Simulation summary

1. tetragonal AlMnSc2C (P4/mmm, No. 123): optB88-vdW (remark: doubtful: it includes the strain energy of another functional's geometry) energy of mixing from Mn3AlC and Sc3AlC in the Pm-3m structure -23.44 meV/atom